Within rev-vdW-DF2, SiH2Cl adsorbed on Ni-terminated δ-Ni2Si(100) (axes b < a < c) precovered with 5.7 Cl per nm² (1.05 nm² cell) is found to have a shortest bond from adsorbate Si to surface Ni of 2.26 Å, a shortest bond from adsorbate Cl to surface Ni of 2.25 Å, a Si-H bond length within the adsorbate of 1.49 Å and a Si-Cl bond length within the adsorbate of 2.20 Å.
SiH2Cl adsorbed on Ni/Si-terminated NiSi(111) precovered with 1.9 dmap per nm² (1.54 nm² cell, dmap: 1-dimethylamino-2-propoxide) was studied in rev-vdW-DF2 (remark: the layer has a lower arrangement that the search missed), where its shortest bond from adsorbate Si to surface Ni equals 2.24 Å, its Si-H bond length within the adsorbate equals 1.51 Å and its Si-Cl bond length within the adsorbate equals 2.17 Å.